Simulation summary

With r2SCAN+rVV10, we obtain for I4/mcm Ni2B(110) on Pnma MoO3(100) (remark: this method failed a lab check: work of separation) a work of separation of 1.73 J/m².
With r2SCAN+rVV10, we obtain for a film of tetragonal In(101) on trigonal Te(10-10) (remark: this method failed a lab check: work of separation) a work of separation of 0.646 J/m².